Simulation summary

formula	space group	method	mean distance from the Co site to its 12 nearest neighbours [Å]
Co3Fe	C2/m	PBEsol	2.463
Ti4CoNi3Si4	Pm	r2SCAN	2.604
Fe2CoNi	P2/m	PBE	2.521
Fe5Co2	C2/m	PBEsol	2.548
CoNi3Ag2Sn2	Pm	PBE	2.733
Co3Al4	C2/m	PBEsol	2.568